Simulation summary

According to LDA, a tetragonal Ni₄CaSi₆(001) slab [I4̄2m, No. 121] (12.6 Å film) has a density of states within about 0.2 eV of the Fermi energy of 0.352 states/eV per atom.

At the HSE06 level, orthorhombic PdPtMg₂ [Cmmm, No. 65] shows a density of states within about 0.4 eV of the Fermi energy of 0.198 states/eV per atom.

At the PBEsol level, an orthorhombic Cd₅STe₄(100) slab [Imm2, No. 44] (4.5 Å film) shows a specific surface energy of 0.24 J/m2.

At the r2SCAN+D3(BJ) level, a trigonal PtSrBa(112̄0) slab [P3m1, No. 156] (11.0 Å film) shows a specific surface energy of 0.65 J/m2.

According to HSE06, a neutral S-on-Pd antisite defect (6-fold site) in cubic Pd₃S₄ [Fd3̄m, No. 227] (56-atom cell) has a density of states within about 0.4 eV of the Fermi energy of 0.257 states/eV per atom.

According to PBEsol, an orthorhombic Ru₆ZrHf₅(010) slab [Cmmm, No. 65] (13.6 Å film) has a specific surface energy of 2.55 J/m2.

According to HSEsol, a L-Mg₂NF(110) slab (7.4 Å film) has an E_vac − E_VBM of 4.75 eV.

At the PET-MAD-S 1.6 (machine-learned potential) level, hexagonal AlAgZr [P6₃/mmc, No. 194] shows a compression modulus of 104 GPa.